Simulation summary

Si(111) terminated with one F per outermost Si atom, etch step (*Si)SiF3 + Br(g) → *Si• + SiBrF3(g) (Br• breaking the last Si-Si back bond; once the site has reacted with 2 F2), cell area 1.15 nm²
functional: r²SCAN+rVV10
remark: an adsorbed atom starts beneath the surface
silicon-bromine distance in the transition-state geometry, for the bond that forms: 2.87 Å
Si–Si distance at the saddle point, bond broken by the reaction: 2.41 Å
lower bound on the imaginary-mode wavenumber of the transition state: 161 cm⁻¹